Computed values

According to DFT-PBEsol, HgMg4Se2Te3 (#160) (uniaxially strained by -1.6% along [11-20]) has a computed minimum direct energy gap of 0.687 eV.
According to r²SCAN+rVV10, Li2Ba7Cd2P12O40 (#2) has a computed minimum direct energy gap of 4.952 eV.
According to optB88-vdW, LaPtGaSi (#63) has a ΔEf of -0.94 eV atom⁻¹.
At the MACE-MPA-0 (machine-learned potential) level, Ti2MoNi (#123) (lattice parameters set to Ti2MoPd values) shows an isotropic shear modulus μ (Hill approximation) of 42.14 GPa, a polycrystalline Young's modulus (Hill) of 112.3 GPa, an elastic tensor component C11 of 199.9 GPa, an elastic tensor component C12 of 77.38 GPa, an elastic tensor component C13 of 65.13 GPa and an elastic tensor component C33 of 192.1 GPa.
According to DFT-PBEsol, FeB2 (P6/mmm) has a compression modulus of 309 GPa.
According to DFT (r2SCAN), YRh2P2 (#129) (uniaxially strained by -2% along [001]) has an electronic density of states near the Fermi level (within about 0.2 eV) of 0.511 states/eV per atom, an energy difference ΔE with respect to the unstrained lattice of 3.947 meV atom⁻¹ and a σ (uniaxial, tension positive) of -3.906 GPa.
At the DFT-PBEsol level, SrPtF6 (#225) (+4.5% (001) biaxial strain) shows a computed energy gap of 2.41 eV.
At the DFT (r2SCAN) level, ZrNiCuSi2 (#119) shows a mean atomic volume of 13.9 Å3/atom.
At the MACE-MPA-0 (machine-learned potential) level, TaMo2 (#194) shows a lowest q = 0 optical phonon frequency ν_opt (minus sign if imaginary) of 59.47 1/cm.
At the rev-vdW-DF2 level, ordered Sn0.5Ge0.5Se (#6) (+1.5% axial strain along [010] at fixed cross-section) (remark: doubtful) shows an effective mass of electrons of 0.25 mₑ.
According to DFT (r2SCAN), Ba2Cu4Sn3Bi (#115) (-1% (100) biaxial strain) has an energy difference ΔE with respect to the unstrained lattice of 1.559 meV atom⁻¹ and an average in-plane stress (tensile positive) of -1.032 GPa.
According to sX-LDA, O (#136) (under 8 GPa pressure) has a magnetic moment of 1.00 μB/atom.